First-principles data

1. monoclinic SrMg11Ni (No. 12): r2SCAN bulk modulus K 40 GPa
2. tetragonal Y2Pd9Zn (No. 123): r2SCAN stiffness coefficient c11 177 GPa, stiffness coefficient c12 124 GPa, stiffness coefficient c13 130 GPa, stiffness coefficient c33 180 GPa, stiffness coefficient c44 72.7 GPa, stiffness coefficient c66 60.9 GPa